Calculated properties

Q: What does PBE+D3(BJ) give for Sn5CdO6 (No. 6)?
A: The N(E) within ~0.4 eV of EF is 0.103 states/eV per atom.